Simulation summary

compound, case, functional, remark, quadrupole coupling C_Q of ¹⁷O [MHz]
amorphous InGaZnO4 (cooled at 270 K/ps), "O atom (bonded to 1 In and 2 Ga; 3.85 Å from the defect) at interstitial H (charge -1; as H on metal; nearest metals In at 1.7 Å, Zn at 3.0 Å, Ga at 3.2 Å, Zn at 3.4 Å and Zn at 3.5 Å)", HSE06 on r2SCAN geometries, such values missed their lab check; a learned potential made the glass; usually not the lowest form at this charge, 5.63